## orthorhombic MnCaSrTe₃ (Cmcm, #63)
r2SCAN+rVV10 results
Mn 3d orbital occupancy per atom: 5.4
Mn 3d-band center vs. VBM (occupied states): -2.85 eV
Te 5s orbital occupancy per atom: 1.8
Te 5s-band center vs. VBM (occupied states): -10.25 eV
Te 5p orbital occupancy per atom: 5.2
Te 5p-band center vs. VBM (occupied states): -1.76 eV

## rhombohedral Ce₃NaRb₄S₈ (R3̄m, #166)
r2SCAN+rVV10 results
Ce local moment: 0.40 μB

## monoclinic FeBe₂F₆ (C2/c, #15)
r2SCAN+U results
hull distance: 26 meV atom⁻¹
D_calc: 3.00 g/cm³

## tetragonal RhNi₂Co (I4̄m2, #119)
r2SCAN results
V/N: 11.6 Å³/atom

## tetragonal MgY₂ (P4/mmm, #123)
r2SCAN results
d ln μ/d ln V of the magnetic moment μ: 0.42
bulk modulus (K): 41.9 GPa

## cubic FeLuSr₂O₆ (Fm3̄m, #225)
r2SCAN+U results
electron DOS effective mass: 4.8 m_e
effective DOS N_c (T = 300 K): 2.7e+20 cm⁻³
energy separation to the next conduction band of the same spin: 0.04 eV
m_h*: 2.9 m_e
effective hole mass for density of states calculations: 5.9 m_e
N_v at 300 K: 3.6e+20 cm⁻³

## rhombohedral AgPd₃K₂ (R3̄m, #166)
r2SCAN results
K 3p orbital occupancy per atom: 6.0
DOS-weighted average of E − E_F over occupied K 3p states: -14.06 eV
Pd 4d orbital occupancy per atom: 9.5
DOS-weighted average of E − E_F over occupied Pd 4d states: -1.70 eV
Ag 4d orbital occupancy per atom: 9.9
DOS-weighted average of E − E_F over occupied Ag 4d states: -4.18 eV

## tetragonal Ga₂Pd₉Y (P4/mmm, #123)
r2SCAN results
V/N: 15.5 Å³/atom

## orthorhombic Ta₂Ba₃O₇ (Cmmm, #65)
r2SCAN+rVV10 results
avg. Bader charge (Ba): 1.38 e
avg. Bader charge (Ta): 2.75 e
avg. Bader charge (O): -1.38 e

## triclinic Na₆Cu₉P₈O₃₂ (P1̄, #2)
r2SCAN+U results
calculated lowest direct bandgap: 2.10 eV

## C15H10N4O2 (P-1)
r2SCAN+rVV10 results
effective mass of holes at an angle of 17° to [101̄]: 7.5 m_e
effective mass of holes at an angle of 30° to [11̄1]: 19 m_e
effective mass of holes at an angle of 18° to [110]: 33 m_e

## monoclinic IrY₂CaO₆ (P2₁/c, #14)
r2SCAN results
m_e*: 12.00 m_e

## orthorhombic CuGdEuS₃ (Cmcm, #63)
r2SCAN results
first-neighbor distance r(Cu–S): 2.32 Å
first-neighbor distance r(Gd–S): 2.76 Å
first-neighbor distance r(Eu–S): 2.94 Å

## monoclinic C₁₄H₁₆N₂O₂ (C2/c, #15)
r2SCAN+rVV10 results
first-neighbor distance r(H–N): 1.01 Å
first-neighbor distance r(C–H): 1.08 Å
first-neighbor distance r(C–O): 1.37 Å
first-neighbor distance r(C–N): 1.39 Å

## SrPt2In4 (Pnma)
r2SCAN results
Sr 4d projected DOS at the Fermi level (states/eV per Sr atom): 0.43
Pt 5d projected DOS at the Fermi level (states/eV per Pt atom): 0.22
In 5s projected DOS at the Fermi level (states/eV per In atom): 0.073
In 5p projected DOS at the Fermi level (states/eV per In atom): 0.37

## δ-Ho₂Si₂O₇ (Pnma, #62)
r2SCAN results
m_e*: 0.46 m_e

## tetragonal ordered Ba₀.₅Ca₀.₅Se (P4/nmm, #129)
r2SCAN+rVV10 results
in-plane (ab) hole effective mass: 0.70 m_e
effective hole mass along the crystallographic c axis: 1.9 m_e

## Cs2AgCrI6 (Fm-3m)
r2SCAN+U+rVV10 results
Cs 5p orbital occupancy per atom: 6.0
Cs 5p-band center vs. VBM (occupied states): -7.43 eV
Ag 4d orbital occupancy per atom: 9.9
Ag 4d-band center vs. VBM (occupied states): -3.27 eV
Cr 3d orbital occupancy per atom: 4.7
Cr 3d-band center vs. VBM (occupied states): -2.30 eV

## tetragonal AlMg₈ (I4/mmm, #139)
r2SCAN results
interband imaginary permittivity ε″ at 0.5 eV: 165
interband imaginary permittivity ε″ at 0.75 eV: 72
interband imaginary permittivity ε″ at 1 eV: 46
interband imaginary permittivity ε″ at 1.25 eV: 57
interband imaginary permittivity ε″ at 1.5 eV: 30
interband imaginary permittivity ε″ at 2 eV: 10

## orthorhombic RuCo₅Mn₆ (Immm, #71)
r2SCAN results
mean Bader basin volume V_Bader of Mn: 10.5 Å^3
mean Bader basin volume V_Bader of Co: 12.5 Å^3
mean Bader basin volume V_Bader of Ru: 16.5 Å^3

## rhombohedral Pt₂Sr₃ (R3̄, #148)
r2SCAN results
number of interstitial electrons per formula unit: 0.04

## monoclinic BiCsBrF₃ (C2/m, #12)
r2SCAN results
m_e*: 1.30 m_e

## orthorhombic Sn₂AuCuSe₄ (Fmm2, #42)
r2SCAN+rVV10 results
density of electronic states at ε_F: 0.47 per eV per atom

## rhombohedral Zn₃Ag₆Sr₂ (R3̄c, #167)
r2SCAN results
Drude plasma energy ħΩ_p: 4.82 eV
RMS Fermi velocity: 6.89 ×10⁵ m/s
ρ·λ: 15.4 ×10⁻¹⁶ Ω m²
smallest principal plasma frequency: 4.77 eV
max. plasma freq.: 4.92 eV
resistivity–mean free path product along the best axis: 14.8 ×10⁻¹⁶ Ω m²